Calculated properties

Task: estimate the rVV10 result for triclinic Be₁₃AsTe₁₂ [#1] (close pair) (remark: doubtful).
Answer: E(pair) − E(isolated defects) 0.053 eV

Task: estimate the DFT (PBEsol) result for orthorhombic PdAu₄In₂ [#65].
Answer: density of states N(E) averaged over approximately EF ± 0.4 eV 0.366 states/eV per atom

Task: estimate the r2SCAN+D3(BJ) result for a magnesium-on-silver substitution in a sheet of Ag₂TcBr₆ (1 in 8).
Answer: density of states N(E) averaged over approximately EF ± 0.4 eV 0.822 states/eV per atom

Q: What does hybrid DFT (HSE06) give for a neutral Ti vacancy (site 4 of 4) in Ti3Se5 [P-1] (32-atom cell)?
A: The density of states N(E) averaged over approximately EF ± 0.4 eV is 0.294 states/eV per atom.

Q: What does PET-OMat-S (machine-learned potential) give for a (100) slab of tetragonal CoTi₂Si₂ [#127] (5.9 Å film)?
A: The surface formation energy is 2.2 J m⁻².

Q: What does DFT (PBEsol) give for monoclinic Mo₃Si₄Ge₂ [#5]?
A: The maximum zone-centre vibrational frequency of the computational cell is 400.6 1/cm and the energy relative to the composition-weighted average of MoSi₂ and MoGe₂ in their P6222 forms is 23.08 meV atom⁻¹.

Q: What does DFT (PBEsol) give for a (100) slab of tetragonal KInTe₂ [#140] (4.3 Å film)?
A: The surface formation energy is 0.2 J m⁻².

Task: estimate the DFT (r2SCAN) result for tetragonal Hf₂TiCrN₄ [#119].
Answer: unit-cell edge length a 4.412 Å and c 8.737 Å

Task: estimate the DFT (PBEsol) result for a germanium-on-aluminum substitution (next to 8 Al, 2 Nb and 2 Ta) in orthorhombic TaNbMoAl₉ [#42] (1 in 27).
Answer: substitutional energy 0.7 eV

Task: estimate the hybrid DFT (HSE06) result for tetragonal Ca₅LaAg₄Ga₂ [#123] (middle pair).
Answer: density of states N(E) averaged over approximately EF ± 0.4 eV 0.566 states/eV per atom

Q: What does rev-vdW-DF2 give for monoclinic ordered WS₁.₅Te₀.₅ [#10]?
A: The cell volume per atom is 20 A^3/atom.

Task: estimate the r2SCAN+SOC result for a (110) slab of orthorhombic AuCu₂Zn [#25] (10.8 Å film).
Answer: surface formation energy 1.2 J m⁻²

Task: estimate the mBEEF result for tetragonal RuRhNi₂Cu₈ [#139] (remark: doubtful: it includes the strain energy of another functional's geometry).
Answer: energy relative to the composition-weighted average of RhNiCu₄ and RuNiCu₄ in their P4/mmm forms 5.418 meV atom⁻¹

Q: What does HSE06+D3 give for a sheet of Hf4ZrSe10 [C2/m] (1 layer)?
A: The calculated Eg is 1.3 eV.

Task: estimate the DFT (PBEsol) result for a (001) slab of tetragonal BaPt₄In₆ [#121] (10.0 Å film).
Answer: surface formation energy 1.1 J m⁻²

Q: What does hybrid DFT (HSE06) give for the (110) surface of Mg2NbPd3 [P4/mmm] (8.2 Å film)?
A: The E_vac − EF is 4.1 eV.